* hydroxylated alpha-phase Al2O3 (0001) with 15.3 × 10¹⁴ bridging OH groups per cm², C atom (bonded to H and 2 C; one of 3 alike) of intact adsorbed In(acac)3, coverage 0.73 per nm²: PBEsol ΔSCF on r2SCAN+rVV10 geometries (remark: its lab check passed, but had no case like this) C 1s BE (vs. E_vac of the adsorbate-free surface, one-point calibration to experiment) 288.72 eV
* clean (110) surface of tungsten, C atom (bonded to 3 H and Ga) of intact adsorbed GaMe3, coverage 0.88 per nm²: RPBE ΔSCF on r2SCAN+rVV10 geometries (remark: its lab check passed, but had no case like this; at best metastable, as a reacted form is lower) C 1s BE (vs. E_F, one-point calibration to experiment) 283.41 eV
* clean (111) surface of rhodium, C atom (in C4CrO4; bonded to O and Cr, and to Rh of the surface; C-O 1.21 Å, C-Cr 1.90 Å, C-surface Rh 2.10 Å) of reacted Cr(CO)6 (split into C4CrO4 (on Rh) and 2 × CO (on Rh)), coverage 1.01 per nm²: RPBE ΔSCF on r2SCAN+rVV10 geometries (remark: its lab check passed, but had no case like this; other products may be lower) C 1s BE (vs. E_F, one-point calibration to experiment) 285.14 eV
* CH3-terminated amorphous SiO2 (4.1 Si-CH3 nm⁻²), surface C atom (bonded to 2 H, and to N of the adsorbate; 0.9 Å above the adsorbate-free surface's top heavy atom) beside reacted atomic N (turned into CH3N (with CH3 from the slab, on Si)), coverage 0.69 per nm²: PBEsol ΔSCF on r2SCAN+rVV10 geometries (remark: its lab check passed, but had no case like this; one small patch, and a learned potential made the glass; other products may be lower; about the mean of a spin-split line) C 1s BE (vs. E_vac of the adsorbate-free surface, one-point calibration to experiment) 290.06 eV